{"compound": "(100)-oriented ordered Sn0.5Si0.5O2 surface", "space_group": "P-421m", "system": "thickness t = 4.5 Å", "method": "LDA", "remark": "doubtful: it includes the strain energy of another functional's geometry", "surface energy [J/m²]": 1.08}
{"compound": "Al4BAs5", "space_group": "Imm2", "method": "SevenNet-0 (machine-learned potential)", "shear modulus (Hill average) [GPa]": 33.34, "Young's modulus (Hill average) [GPa]": 86.49, "highest zone-centre vibration of the computed cell [cm⁻¹]": 565.8, "Poisson's ratio (Hill average)": 0.297, "Vickers hardness (empirical estimate) [GPa]": 5.034, "longitudinal speed of sound in a polycrystal [km/s]": 5.495}
{"compound": "BN", "space_group": "Fmm2", "system": "neutral N vacancy, 24-atom host supercell", "method": "rev-vdW-DF2", "remark": "doubtful: the moment doesn't fit the electron count, so bands are partly filled on this k-mesh", "net spin moment of the cell [μB]": 0.722, "largest spin moment on one atom [μB]": 0.069}
{"compound": "ZrO2", "system": "(010) surface slab, ≈8 Å thick, Zr → Sn substitution at the outermost Zr sites", "method": "PBE", "electron affinity [eV]": 4.17}
{"compound": "(101)-oriented Bi2O2Se surface", "space_group": "I4/mmm", "system": "thickness t = 3.7 Å", "method": "LAK", "remark": "doubtful: it includes the strain energy of another functional's geometry", "surface energy [J/m²]": 0.38}
{"compound": "ε-FeSi", "space_group": "P213", "system": "neutral Si-on-Fe antisite, 32-atom cell", "method": "PBEsol", "mean outward shift of the defect site's first shell of neighbours [Å]": 0.023, "largest shift of a host atom [Å]": 0.160}
{"compound": "In2AlPAs2", "space_group": "P3m1", "method": "PBE", "lowest optical phonon at the zone centre (negative if imaginary) [cm⁻¹]": 45.71}
{"compound": "Zn3SSe2", "space_group": "P63mc", "method": "PBE", "volume [Å³ per atom]": 22.4}
{"compound": "ordered In0.25Ga0.25Al0.5As0.25Sb0.75", "space_group": "Pm", "method": "PBE", "remark": "doubtful: it includes the strain energy of another functional's geometry", "energy of mixing from Ga2Al2AsSb3 and In2Al2AsSb3 in the Pm structure [meV/atom]": 6.764}
{"compound": "Zr3Ru3VSi2", "space_group": "P-62m", "system": "(10-10) surface, 11.5 Å film", "method": "MACE-MPA-0 (machine-learned potential)", "surface energy [J/m²]": 2.37}
{"compound": "HfNbC2", "space_group": "P-6m2", "method": "LDA", "remark": "doubtful: it includes the strain energy of another functional's geometry", "formation energy [eV per atom]": -0.74}
{"compound": "Si2GeSn", "space_group": "P3m1", "system": "(11-20) surface, 4.0 Å film, hydrogen-capped", "method": "PBE", "electron affinity [eV]": 2.90}